With r2SCAN+rVV10, we obtain for CF2 adsorbed on GaAs(100)-(2×2), ending in As dimers with one H each (coverage 0.78 per nm², intact) (remark: at best metastable, as a reacted form is lower in r2SCAN+rVV10; a bond of the surface opens) a shortest C(adsorbate)-Ga(surface) bond length of 2.03 Å, a shortest C(adsorbate)-As(surface) bond length of 2.01 Å and a largest change in C–F bond distance upon adsorption of 0.096 Å.